DFT results

According to r2SCAN+rVV10, tetragonal (P42/nmc) ZrO2 with In on 6.25% of the cation sites and Nb on 6.25% of the cation sites (stress-free, one quasi-random Zr28In2Nb2O64 cell) has a cell volume per cation of 33.71 Å^3.
According to r2SCAN+rVV10, antipolar orthorhombic ZrO2 (space group Pbca) with substitutional vanadium at 12.5% of cation sites and charge-compensating vacancies at 3.12% of cation sites (stress-free, Zr27V4O64 SQS supercell, one configuration) has a cell volume per cation of 33.05 Å^3.
According to r2SCAN+rVV10, ZrO2 (Pca2₁) ((111) orientation, +1% biaxial strain, uniform P reversal, SA pathway (O across the cation planes) via Pbcm) has an average volume per cation in the transition-state structure of 33.66 Å^3 and a calculated energy gap (at the transition state) of 4.48 eV.
At the r2SCAN+rVV10 level, polar orthorhombic (Pca21) ZrO2 with Gd on 12.5% of the cation sites and Ta on 12.5% of the cation sites (stress-free, one quasi-random Zr24Gd4Ta4O64 cell, uniform polarization reversal with the polar and spacer layers swapping roles) (remark: 4f levels left out) shows an average volume per cation in the transition-state structure of 34.59 Å^3 and a calculated energy gap (at the transition state) of 4.24 eV.
At the r2SCAN+rVV10 level, wurtzite AlN with Be on 18.8% of the cation sites and compensating vacancies on 6.25% of the N sites (stress-free, Al39Be9N45 SQS supercell, one configuration) shows a cell volume per cation of 20.23 Å^3, a ratio of lattice constants c/a of 1.590 and an average internal parameter u of 0.3870.
According to r2SCAN+rVV10, the tetragonal (P42/nmc) phase of Hf0.75Zr0.25O2 doped with La on 12.5% of cation sites, with 3.12% of the O sites vacant for charge compensation (stress-free, Hf21Zr7La4O62 SQS supercell, one configuration) (remark: the tetragonal cell is distorted, and is tetragonal only on average; nearer to cubic than to tetragonal) has a cell volume per cation of 34.31 Å^3.
According to r2SCAN+rVV10, NaCl-type GaN with 12.5% Mg and 12.5% Si substitution on the cation sublattice (stress-free, Ga36Mg6Si6N48 SQS supercell, one configuration) has a cell volume per cation of 18.36 Å^3.
At the r2SCAN+rVV10 level, wurtzite AlN with Mg on 16.7% of the cation sites and Si on 16.7% of the cation sites ((0001) film at +1% biaxial strain, one quasi-random Al32Mg8Si8N48 cell) shows a cell volume per cation of 21.24 Å^3, a ratio of lattice constants c/a of 1.573, an average internal parameter u of 0.3848 and an average biaxial film stress σf (compressive negative) of 4.2 GPa.